Calculated properties

| crystal | symmetry | functional | result |
|---|---|---|---|
| tetragonal ZrPd7Ge2 | I4/mmm | r2SCAN | Fermi-level DOS projected onto Zr 4d orbitals (per eV per Zr atom) 0.27; Fermi-level DOS projected onto Pd 4d orbitals (per eV per Pd atom) 0.12; Fermi-level DOS projected onto Ge 4s orbitals (per eV per Ge atom) 0.048; Fermi-level DOS projected onto Ge 4p orbitals (per eV per Ge atom) 0.30 |
| PdTi3S6 | P-31c | r2SCAN | Fermi-level DOS projected onto Pd 4d orbitals (per eV per Pd atom) 0.57; Fermi-level DOS projected onto Ti 3d orbitals (per eV per Ti atom) 0.43; Fermi-level DOS projected onto S 3p orbitals (per eV per S atom) 0.14 |
| tetragonal Ag6GaSn | P4/mmm | r2SCAN | Fermi-level DOS projected onto Ag 4d orbitals (per eV per Ag atom) 0.056; Fermi-level DOS projected onto Ga 4s orbitals (per eV per Ga atom) 0.12; Fermi-level DOS projected onto Ga 4p orbitals (per eV per Ga atom) 0.55; Fermi-level DOS projected onto Sn 5s orbitals (per eV per Sn atom) 0.093; Fermi-level DOS projected onto Sn 5p orbitals (per eV per Sn atom) 0.64 |
| monoclinic La2CuGe2 | C2/m | r2SCAN | Fermi-level DOS projected onto La 5d orbitals (per eV per La atom) 0.34; Fermi-level DOS projected onto La 4f orbitals (per eV per La atom) 0.034; Fermi-level DOS projected onto Cu 3d orbitals (per eV per Cu atom) 0.055; Fermi-level DOS projected onto Ge 4s orbitals (per eV per Ge atom) 0.009; Fermi-level DOS projected onto Ge 4p orbitals (per eV per Ge atom) 0.12 |
| tetragonal Zr4CrBi2 | I4/mcm | r2SCAN | Fermi-level DOS projected onto Zr 4d orbitals (per eV per Zr atom) 0.23; Fermi-level DOS projected onto Cr 3d orbitals (per eV per Cr atom) 0.079; Fermi-level DOS projected onto Bi 6s orbitals (per eV per Bi atom) 0.003; Fermi-level DOS projected onto Bi 6p orbitals (per eV per Bi atom) 0.073 |
| tetragonal HfNbAl6 | P4/mmm | r2SCAN | Fermi-level DOS projected onto Hf 5d orbitals (per eV per Hf atom) 0.52; Fermi-level DOS projected onto Nb 4d orbitals (per eV per Nb atom) 0.67; Fermi-level DOS projected onto Al 3p orbitals (per eV per Al atom) 0.076 |
| orthorhombic Sr2CaRh | Cmcm | r2SCAN+rVV10 | Fermi-level DOS projected onto Sr 4d orbitals (per eV per Sr atom) 0.59; Fermi-level DOS projected onto Ca 3d orbitals (per eV per Ca atom) 0.35; Fermi-level DOS projected onto Rh 4d orbitals (per eV per Rh atom) 0.28 |
| tetragonal Sr2Rh5InB2 | P4/mbm | r2SCAN | Fermi-level DOS projected onto Sr 4d orbitals (per eV per Sr atom) 0.16; Fermi-level DOS projected onto Rh 4d orbitals (per eV per Rh atom) 0.42; Fermi-level DOS projected onto In 5s orbitals (per eV per In atom) 0.012; Fermi-level DOS projected onto In 5p orbitals (per eV per In atom) 0.36; Fermi-level DOS projected onto B 2p orbitals (per eV per B atom) 0.21 |
| orthorhombic Zr2Ir3Si4 | Cmce | r2SCAN | Fermi-level DOS projected onto Zr 4d orbitals (per eV per Zr atom) 0.52; Fermi-level DOS projected onto Ir 5d orbitals (per eV per Ir atom) 0.24; Fermi-level DOS projected onto Si 3p orbitals (per eV per Si atom) 0.13 |
| hexagonal SrCuAu | P-6m2 | r2SCAN | Fermi-level DOS projected onto Sr 4d orbitals (per eV per Sr atom) 0.37; Fermi-level DOS projected onto Cu 3d orbitals (per eV per Cu atom) 0.065; Fermi-level DOS projected onto Au 5d orbitals (per eV per Au atom) 0.047 |
| La2PdAuZn4 | Amm2 | r2SCAN | Fermi-level DOS projected onto La 5d orbitals (per eV per La atom) 0.93; Fermi-level DOS projected onto La 4f orbitals (per eV per La atom) 0.12; Fermi-level DOS projected onto Pd 4d orbitals (per eV per Pd atom) 0.12; Fermi-level DOS projected onto Au 5d orbitals (per eV per Au atom) 0.056; Fermi-level DOS projected onto Zn 3d orbitals (per eV per Zn atom) 0.008 |
| tetragonal Mg5Cu4Ag | P4/mmm | r2SCAN | Fermi-level DOS projected onto Cu 3d orbitals (per eV per Cu atom) 0.053; Fermi-level DOS projected onto Ag 4d orbitals (per eV per Ag atom) 0.025 |
| orthorhombic NiRh6Pt5 | Immm | r2SCAN | Fermi-level DOS projected onto Ni 3d orbitals (per eV per Ni atom) 1.26; Fermi-level DOS projected onto Rh 4d orbitals (per eV per Rh atom) 1.56; Fermi-level DOS projected onto Pt 5d orbitals (per eV per Pt atom) 1.05 |
| orthorhombic VMnGe | Pnma | r2SCAN | Fermi-level DOS projected onto V 3d orbitals (per eV per V atom) 0.54; Fermi-level DOS projected onto Mn 3d orbitals (per eV per Mn atom) 0.30; Fermi-level DOS projected onto Ge 4s orbitals (per eV per Ge atom) 0.006; Fermi-level DOS projected onto Ge 4p orbitals (per eV per Ge atom) 0.063 |
| tetragonal V4Ru5In | P4/mmm | r2SCAN | Fermi-level DOS projected onto V 3d orbitals (per eV per V atom) 1.31; Fermi-level DOS projected onto Ru 4d orbitals (per eV per Ru atom) 0.55; Fermi-level DOS projected onto In 5s orbitals (per eV per In atom) 0.016; Fermi-level DOS projected onto In 5p orbitals (per eV per In atom) 0.15 |
| tetragonal Ta2Nb3Au | P4/mmm | r2SCAN | Fermi-level DOS projected onto Ta 5d orbitals (per eV per Ta atom) 0.67; Fermi-level DOS projected onto Nb 4d orbitals (per eV per Nb atom) 1.11; Fermi-level DOS projected onto Au 5d orbitals (per eV per Au atom) 0.23 |
| tetragonal Co2CrGa | P4/mmm | r2SCAN | Fermi-level DOS projected onto Co 3d orbitals (per eV per Co atom) 0.48; Fermi-level DOS projected onto Cr 3d orbitals (per eV per Cr atom) 1.34; Fermi-level DOS projected onto Ga 4s orbitals (per eV per Ga atom) 0.026; Fermi-level DOS projected onto Ga 4p orbitals (per eV per Ga atom) 0.11 |
| kappa-phase Hf9Mo4Fe | - | r2SCAN | Fermi-level DOS projected onto Hf 5d orbitals (per eV per Hf atom) 0.77; Fermi-level DOS projected onto Mo 4d orbitals (per eV per Mo atom) 0.85; Fermi-level DOS projected onto Fe 3d orbitals (per eV per Fe atom) 1.12 |
| hexagonal PdAu6In | P-6m2 | r2SCAN | Fermi-level DOS projected onto Pd 4d orbitals (per eV per Pd atom) 0.37; Fermi-level DOS projected onto Au 5d orbitals (per eV per Au atom) 0.092; Fermi-level DOS projected onto In 5s orbitals (per eV per In atom) 0.15; Fermi-level DOS projected onto In 5p orbitals (per eV per In atom) 0.40 |
| orthorhombic Cr3PdB3 | Cmcm | r2SCAN | Fermi-level DOS projected onto Cr 3d orbitals (per eV per Cr atom) 0.58; Fermi-level DOS projected onto Pd 4d orbitals (per eV per Pd atom) 0.12; Fermi-level DOS projected onto B 2p orbitals (per eV per B atom) 0.14 |
| orthorhombic LaSnBi | Cmcm | r2SCAN+rVV10 | Fermi-level DOS projected onto La 5d orbitals (per eV per La atom) 0.36; Fermi-level DOS projected onto La 4f orbitals (per eV per La atom) 0.073; Fermi-level DOS projected onto Sn 5s orbitals (per eV per Sn atom) 0.007; Fermi-level DOS projected onto Sn 5p orbitals (per eV per Sn atom) 0.21; Fermi-level DOS projected onto Bi 6s orbitals (per eV per Bi atom) 0.035; Fermi-level DOS projected onto Bi 6p orbitals (per eV per Bi atom) 0.31 |
| ScZrIrCu | F-43m | r2SCAN | Fermi-level DOS projected onto Sc 3d orbitals (per eV per Sc atom) 0.52; Fermi-level DOS projected onto Zr 4d orbitals (per eV per Zr atom) 1.11; Fermi-level DOS projected onto Ir 5d orbitals (per eV per Ir atom) 0.43; Fermi-level DOS projected onto Cu 3d orbitals (per eV per Cu atom) 0.16 |
| monoclinic Nb4CN | C2/m | r2SCAN | Fermi-level DOS projected onto Nb 4d orbitals (per eV per Nb atom) 0.61; Fermi-level DOS projected onto C 2p orbitals (per eV per C atom) 0.057; Fermi-level DOS projected onto N 2p orbitals (per eV per N atom) 0.060 |
| Nb3V3Pt2 | Pmm2 | r2SCAN | Fermi-level DOS projected onto Nb 4d orbitals (per eV per Nb atom) 0.63; Fermi-level DOS projected onto V 3d orbitals (per eV per V atom) 1.03; Fermi-level DOS projected onto Pt 5d orbitals (per eV per Pt atom) 0.30 |
| H2I3 | Fdd2 | r2SCAN+rVV10 | Fermi-level DOS projected onto H 1s orbitals (per eV per H atom) 0.00; Fermi-level DOS projected onto I 5p orbitals (per eV per I atom) 0.80 |
| V6Cr5Co | Immm | r2SCAN | Fermi-level DOS projected onto V 3d orbitals (per eV per V atom) 0.62; Fermi-level DOS projected onto Cr 3d orbitals (per eV per Cr atom) 0.42; Fermi-level DOS projected onto Co 3d orbitals (per eV per Co atom) 0.36 |
| monoclinic Y4Pd2InGe4 | C2/m | r2SCAN | Fermi-level DOS projected onto Y 4d orbitals (per eV per Y atom) 0.35; Fermi-level DOS projected onto Pd 4d orbitals (per eV per Pd atom) 0.20; Fermi-level DOS projected onto In 5s orbitals (per eV per In atom) 0.012; Fermi-level DOS projected onto In 5p orbitals (per eV per In atom) 0.12; Fermi-level DOS projected onto Ge 4s orbitals (per eV per Ge atom) 0.010; Fermi-level DOS projected onto Ge 4p orbitals (per eV per Ge atom) 0.20 |
| rhombohedral NiPd3Sb12 | R-3 | r2SCAN+rVV10 | Fermi-level DOS projected onto Ni 3d orbitals (per eV per Ni atom) 0.81; Fermi-level DOS projected onto Pd 4d orbitals (per eV per Pd atom) 0.40; Fermi-level DOS projected onto Sb 5s orbitals (per eV per Sb atom) 0.11; Fermi-level DOS projected onto Sb 5p orbitals (per eV per Sb atom) 0.43 |
| Mg6PdZn5 | P2/m | r2SCAN | Fermi-level DOS projected onto Pd 4d orbitals (per eV per Pd atom) 0.11; Fermi-level DOS projected onto Zn 3d orbitals (per eV per Zn atom) 0.004 |
| trigonal SrMg2Au2In | P-3m1 | r2SCAN | Fermi-level DOS projected onto Sr 4d orbitals (per eV per Sr atom) 0.62; Fermi-level DOS projected onto Au 5d orbitals (per eV per Au atom) 0.048; Fermi-level DOS projected onto In 5s orbitals (per eV per In atom) 0.035; Fermi-level DOS projected onto In 5p orbitals (per eV per In atom) 0.66 |
| monoclinic Pt3RhTe8 | C2/m | r2SCAN+rVV10 | Fermi-level DOS projected onto Pt 5d orbitals (per eV per Pt atom) 0.088; Fermi-level DOS projected onto Rh 4d orbitals (per eV per Rh atom) 0.12; Fermi-level DOS projected onto Te 5s orbitals (per eV per Te atom) 0.011; Fermi-level DOS projected onto Te 5p orbitals (per eV per Te atom) 0.20 |
| Zr2Ru5InB2 | P4/mbm | r2SCAN | Fermi-level DOS projected onto Zr 4d orbitals (per eV per Zr atom) 0.48; Fermi-level DOS projected onto Ru 4d orbitals (per eV per Ru atom) 0.89; Fermi-level DOS projected onto In 5s orbitals (per eV per In atom) 0.006; Fermi-level DOS projected onto In 5p orbitals (per eV per In atom) 0.19; Fermi-level DOS projected onto B 2p orbitals (per eV per B atom) 0.098 |